DFT results

formula, symmetry, case, method, remark, charge-state transition level (2+/0) referenced to the VBM [eV], charge-state transition level (2+/0) under the CBM [eV], charge-state transition level (0/1-) referenced to the VBM [eV], charge-state transition level (0/1-) under the CBM [eV], charge-state transition level (1-/2-) referenced to the VBM [eV], charge-state transition level (1-/2-) under the CBM [eV]
AgCd₂GaSe₄, I4̄2m, missing gallium atom (v(Ga)), r2SCAN+rVV10 with HSE06 band edges, further charges may be stable, 0.15, 1.29, 0.79, 0.66, 0.95, 0.49